First-principles data

- LiSrP [P6$_3$/mmc]: G0W0@r2SCAN (with r2SCAN's spin-orbit coupling added) calculated G0W0+SOC direct–fundamental gap difference 0.10 eV
- ZnTe: G0W0@r2SCAN (with r2SCAN's spin-orbit coupling added) calculated G0W0+SOC direct–fundamental gap difference 0.00 eV